freestanding (011)-oriented ZrO2 thin film 8 cation layers thick, cut from the ferroelectric orthorhombic Pca2_1 phase, c-axis polarization, 3 H2O added to each side of the slab, in-plane cell area 38 Å² / r²SCAN+rVV10 (remark: not checked against measurements; the bare film is only metastable; sensitive to the arrangement of H) / change in ionisation energy from the bare film (from the bulk band edge, mean of both faces): 0.51 eV
freestanding (010)-oriented HfO2 thin film 6 cation layers thick, cut from the ferroelectric orthorhombic Pca2_1 phase, c-axis polarization, 2 HF added to each side of the slab, in-plane cell area 26 Å² / one-shot HSE06 on r²SCAN+rVV10 orbitals and geometries (remark: not checked against measurements; the bare film is only metastable; sensitive to the arrangement of H) / change in ionisation energy from the bare film (from the bulk band edge, mean of both faces): 0.13 eV